Computed values

* hydroxylated ZrO2(-111) in the monoclinic phase, with 4.5 bridging OH/nm², inhibitor layer of pyridine (bound by pyridine → pyridine*), 1.33 nm² cell: ωB97M-V//r²SCAN+rVV10 (remark: r2SCAN+rVV10 missed its lab check on layers' densities and losses; this layer may not form) saturation uptake per unit area, until sites run out or further molecules gain over 0.5 eV less than the first 3.8 molecules per nm²
* MeCHO adsorbed on amorphous SiO2 with 4.1 F per nm², coverage 0.69 per nm², intact: ωB97M-V//r²SCAN+rVV10 (remark: not checked against measurements; one small patch, and a learned potential made the glass; the surface is metastable, as it has a lower form; at best metastable, as a reacted form is lower in r2SCAN+rVV10) adsorbate binding energy Eb (more negative = stronger binding) -0.59 eV
* Cu substituting for Co at the coincidence interface of B20 CoSi(001) with Ti-terminated TiN(111), one solute atom per 1.15 nm², matched at 6:15 surface cells, rotated by 0°, TiN strained by 1.5% and -2.4%: RPBE (remark: the same calculation in r2SCAN missed its lab check; an idealized interface, with no sites tried inside the TiN; the interface was relaxed in a higher electronic state; the conductor would break within itself first) change in ideal work of separation per segregant atom, Rice-Wang thermodynamic model, segregant on the TiN fracture surface (negative if embrittling) 0.70 eV
* amorphous TiO2 with 4.1 OH per nm², MoO2Cl2 adsorbed, 1.46 nm² cell: rev-vdW-DF2//r²SCAN+rVV10 (remark: not checked against measurements; one patch of a glass that a learned potential made) adsorption energy for molecular (undissociated) adsorption, negative if favourable -1.07 eV
* TiN(111), with a full layer of O in the places of the next N, and H on one O in three, intact adsorbed NH2, coverage 1.08 per nm²: r²SCAN on r²SCAN+rVV10 geometries (remark: an idealized termination; at best metastable, as a reacted form is lower; a bond of the surface opens) electron work function (EWF) with adsorbate 2.85 eV
* pair of neutral Mg and Mo atoms in vacuum, lowest electronic state found: scalar-relativistic r²SCAN HOMO energy at 1.8 Å -3.38 eV, HOMO energy at 2 Å -3.03 eV, HOMO energy at 2.2 Å -3.70 eV, HOMO energy at 2.4 Å -3.80 eV, HOMO energy at 2.6 Å -3.91 eV, HOMO energy at 2.8 Å -4.01 eV
* reaction Sc(acac)* → Sc(CH3C(O)CHC(CH2)O)* + H* on Al/Sc-terminated Al3Sc(111), acac: acetylacetonate: optB88-vdW//rev-vdW-DF2 (remark: the same calculation in rev-vdW-DF2 missed its lab check) transition-state energy relative to the adsorbed reactant 0.79 eV
* the reaction Al(CH3)3* → Al(CH3)2* + CH3* on Al-terminated θ-CuAl2(001) precovered with 21.9 Cu per nm², 1.46 nm² cell: harmonic transition-state theory on optB88-vdW//rev-vdW-DF2 (remark: the same calculation in rev-vdW-DF2 missed its lab check on clean surfaces' barriers; the surface itself rearranges; the layer rearranges into a lower form than its reference; an adsorbed state may be short-lived; the layer has a lower arrangement that the search missed; the barrier may be too high, as the path starts above the reactants' lowest state; counts from the reactant's rearranged layer; the top may be too high, as its layer is in a higher form than the reactant's; the layer is metastable) decadic logarithm of the forward rate coefficient in s⁻¹ at 200 °C 5.2, decadic logarithm of the forward rate coefficient in s⁻¹ at 300 °C 6.7, decadic logarithm of the forward rate coefficient in s⁻¹ at 400 °C 7.8
* a Si dangling bond (backed by three Si) near the interface of HfO2/SiO2 on Si(001) (model 2), 0.8 Å into the Si from interface 1, the upper (001) face of Si against SiO2: HSE (remark: one site in one model) net magnetic moment (spin only) in charge state +1 0.00 μB, minimum bond length at the Si atom (Si–Si bond), charge state +1 2.271 angstrom, IAO atomic charge of Si for the defect in charge state +1 0.25 e
* HfN (space group Fm-3m), interstitial Ta: optB86b-vdW on r²SCAN geometries (remark: not checked against measurements) heat of solution of Ta from bulk tantalum 11.54 eV
* GaN (P63mc) with Ge on 2.08% of the Ga sites (9.2×10²⁰ cm⁻³), periodic array of neutral dopants, at the undoped r2SCAN lattice, no spin-orbit coupling: LAK on r²SCAN geometries (remark: the same calculation in HSE06 missed its lab check) calculated carrier-induced bandgap shift at matched electron density (undoped host, uniform neutralising background) -0.016 eV, blue shift of the absorption edge of the undoped host at the same electron concentration in jellium 1.277 eV, electron optical effective mass (undoped host, same electron concentration, jellium background) 0.419 mₑ, bare free-carrier plasmon energy of the impurity-free host with the same number of added electrons in jellium 1.74 eV
* LaIn3 (space group Pm-3m), r2SCAN structure: r²SCAN + spin-orbit coupling + Boltzmann transport with a constant mean free path (remark: the same calculation in r2SCAN missed its lab check; the mean Hall coefficient's sign depends on the scattering that is assumed) ordinary Hall effect (OHE) coefficient at 295 K (weak field, negative for electrons) 0.657 ×10⁻¹⁰ m³/C